Computed values

Calculations on Ba2ZrMnO6 (Fm-3m) with LDA+U (remark: not the ground state) yield a volume of 12.7 Å³/atom.

Calculations on Mn substituting for Cu in Cu3TaS3Te (R3m) (1 in 12) with r²SCAN+rVV10 yield a net spin moment of the cell of 4 μB and a largest spin moment on one atom of 3.725 μB.

Calculations on a Li substitutional on Ga in HfNiGa (#189) (1/9 substitution) with DFT (PBEsol) yield a density of states within about 0.4 eV of the Fermi level of 0.495 states/eV per atom.

Calculations on the Ca2YAu3(010) surface (#65) (film thickness 22.8 Å) with v2-sregTM yield a density of states within about 0.2 eV of the Fermi level of 0.655 states/eV per atom.

With r²SCAN+SOC, we obtain for the Ca3Pd2Au(110) surface (#123) (film thickness 7.4 Å) a work function of 3.15 eV.

Calculations on Cu4Si2Te3Se3 (P1) with HSE06 hybrid DFT yield a calculated band gap of 1.20 eV.

Calculations on neutral interstitial S in CoNi5S8 (#119) (28-atom supercell, referenced to the pure elements) with MACE-MPA-0 (machine-learned potential) yield a formation energy of 2.17 eV.

Calculations on FeIr2Al4 (#123) with r2SCAN meta-GGA yield a formation energy of -0.67 eV/atom.

Calculations on the ErSF(100) surface (#129) (film thickness 3.7 Å) with sX-LDA (remark: not the ground state) yield a magnetic moment of 1.00 μB/atom.

Calculations on CaLa2Te3 (#164) with PET-OMAD-S (machine-learned potential) yield a volume of 32.3 Å³/atom.

With r2SCAN meta-GGA, we obtain for the SrCuP(11-20) surface (#187) (film thickness 14.1 Å) an ionization potential of 2.95 eV.

With r2SCAN meta-GGA, we obtain for a neutral vacancy on the Ru sublattice (site 1 of 2) in Nb5Ru3 (#123) (simulation box of 32 atoms) a density of states within about 0.4 eV of the Fermi level of 1.054 states/eV per atom.

Calculations on a Se substitutional on N in chalcopyrite zinc tin nitride (1/16 substitution) with DFT (PBEsol) yield a substitution energy of 0.99 eV.

With r2SCAN meta-GGA, we obtain for As substituting for S in a sheet of HfZr2S3Se3 (1 in 12) (remark: doubtful) a work function of 6.33 eV.

Calculations on the Ta2Ru3IrAl2(110) surface (#99) (film thickness 4.3 Å) with HSE06 hybrid DFT yield a work function of 4.69 eV.

With HSE06 hybrid DFT, we obtain for the HgZnSSe(010) surface (#6) (film thickness 10.1 Å) a calculated band gap of 2.03 eV.